DFT results

Crystal & Space group & System & Theory & Remark & Result \\
\hline
BaTiNiAs$_2$ & I-4m2, no. 119 & (100) slab, 8.0 Å thick & HSE06 hybrid DFT & - & highest spin magnetic moment among all atomic sites 0.825 μ_B \\
KAcCl$_4$ & P4/mmm, no. 123 & neutral $\mathrm{H_{i}}$, calculated in a cell of 24 atoms & HSE06 hybrid DFT & doubtful: differences from other cells or methods may come from unequal k-meshes, smearings or other settings & highest spin magnetic moment among all atomic sites 0.376 μ_B \\
Mg3Pr & Fm-3m & (110) surface, 5.2 Å film & PBEsol+SOC & - & highest spin magnetic moment among all atomic sites 2.135 μ_B; largest orbital moment magnitude on any atom 1.885 μ_B \\
hexagonal Er1 H3 O3 & P6$_{3}$/m & - & HSE06 hybrid DFT & not the ground state & highest spin magnetic moment among all atomic sites 2.959 μ_B \\
VPt$_2$S$_3$Se$_3$ & Cm, no. 8 & sheet, 2 layers thick & rev-vdW-DF2 & doubtful: the smearing may have much effect on the result & highest spin magnetic moment among all atomic sites 1.126 μ_B \\
TaMn$_4$Al$_3$ & P4/mmm, no. 123 & (110) slab, 6.3 Å thick & r2SCAN+rVV10 & - & highest spin magnetic moment among all atomic sites 3.856 μ_B \\
Sr2FeNiO6 & Fm-3m & neutral Fe-on-Ni antisite, 40-atom cell & HSE06 hybrid DFT & - & highest spin magnetic moment among all atomic sites 3.351 μ_B \\
EuAuAs & P6$_3$/mmc, no. 194 & (11-20) slab, 4.4 Å thick & HSE06 hybrid DFT & - & highest spin magnetic moment among all atomic sites 6.941 μ_B \\
VSb$_3$Se$_8$ & R-3m, no. 166 & sheet, 2 layers thick & r2SCAN meta-GGA & - & highest spin magnetic moment among all atomic sites 1.819 μ_B \\
CrSCl (chromium sulfide chloride) & P3m1, no. 156 & sheet, 1 ML & HSE06 hybrid DFT & - & highest spin magnetic moment among all atomic sites 3.016 μ_B \\
M-gadolinium niobate & - & (110) slab, 9.6 Å thick & DFT (PBEsol) & - & highest spin magnetic moment among all atomic sites 6.872 μ_B \\
Ba$_3$W$_2$O$_9$ & R-3c, no. 167 & $\mathrm{Ir_{W}}$, 1/4 substitution & r2SCAN meta-GGA & doubtful: differences from other cells or methods may come from unequal k-meshes, smearings or other settings & highest spin magnetic moment among all atomic sites 1.192 μ_B \\
Sr2UCu2S5 & C2/m & (010) surface, 7.8 Å film & HSE06 hybrid DFT & - & highest spin magnetic moment among all atomic sites 2.394 μ_B \\
CuMoO$_4$ (copper molybdate) & Cmcm, no. 63 & (110) slab, 14.4 Å thick & DFT (PBEsol) & - & highest spin magnetic moment among all atomic sites 0.693 μ_B \\
MnN$_2$Cl$_2$ & C2/m, no. 12 & - & MS0 & not the ground state & highest spin magnetic moment among all atomic sites 4.559 μ_B \\
MgGaVS$_3$Se & Cm, no. 8 & - & DFT (PBEsol) & - & highest spin magnetic moment among all atomic sites 1.669 μ_B \\
Cu$_4$MnNiGe$_2$S$_8$ & Amm2, no. 38 & - & HSE06 hybrid DFT & - & highest spin magnetic moment among all atomic sites 4.364 μ_B \\
CaB$_2$S$_4$ & Cc, no. 9 & neutral $\mathrm{Va_{B}}$ (3-fold site), calculated in a cell of 42 atoms & DSH & doubtful: the result may have an error that comes from the set-up or the analysis & highest spin magnetic moment among all atomic sites 0.305 μ_B \\
Ba$_2$CuF$_6$ & Cmce, no. 64 & - & LMBJ & - & highest spin magnetic moment among all atomic sites 0.858 μ_B \\
MgFeF$_4$ & C2/c, no. 15 & (001) slab, 7.1 Å thick & DFT (PBEsol) & - & highest spin magnetic moment among all atomic sites 3.424 μ_B \\
HoAsO4 & I41/amd & (110) surface, 5.0 Å film & DFT (PBEsol) & - & highest spin magnetic moment among all atomic sites 3.836 μ_B \\
Mg$_6$Cd$_{15}$SbTe$_{20}$ & Cm, no. 8 & - & BEEF-vdW & doubtful: the moment doesn't fit the electron count, so bands are partly filled on this k-mesh & highest spin magnetic moment among all atomic sites 0.083 μ_B \\
AcCuF$_6$ & R-3m, no. 166 & (11-20) slab, 7.1 Å thick & vdW-DF2 & - & highest spin magnetic moment among all atomic sites 1.083 μ_B \\
Ni$_2$PtF$_8$ & C2/m, no. 12 & - & r2SCAN+rVV10 & not the ground state & highest spin magnetic moment among all atomic sites 1.740 μ_B \\
FrRuF$_6$ & R-3m, no. 166 & (11-20) slab, 4.1 Å thick & r2SCAN meta-GGA & - & highest spin magnetic moment among all atomic sites 1.835 μ_B \\
KMnSbI$_6$ & P312, no. 149 & (11-20) slab, 11.3 Å thick & r2SCAN+rVV10 & doubtful: the result may have an error that comes from the set-up or the analysis & highest spin magnetic moment among all atomic sites 4.598 μ_B \\
MgMnBi$_2$S$_4$Cl$_2$ & C2/m, no. 12 & (010) slab, 5.7 Å thick & r2SCAN+rVV10 & not the ground state & highest spin magnetic moment among all atomic sites 4.484 μ_B \\
Mn$_2$AlO$_6$ & P-31m, no. 162 & (10-10) slab, 4.1 Å thick & HSE06 hybrid DFT & - & highest spin magnetic moment among all atomic sites 2.982 μ_B \\
SrCuMnSe$_3$ & P2$_1$/m, no. 11 & (010) slab, 5.9 Å thick & HISS & - & highest spin magnetic moment among all atomic sites 4.285 μ_B \\
Sn$_4$Ge$_4$AsO$_{15}$ & Imm2, no. 44 & - & optB86b-vdW & - & highest spin magnetic moment among all atomic sites 0.394 μ_B \\
Li3NdBi2 & P-3m1 & (10-10) surface, 8.1 Å film & DFT (PBEsol) & - & highest spin magnetic moment among all atomic sites 3.332 μ_B \\
NiRhF$_6$ & R-3, no. 148 & (10-10) slab, 5.7 Å thick & r2SCAN meta-GGA & - & highest spin magnetic moment among all atomic sites 1.774 μ_B \\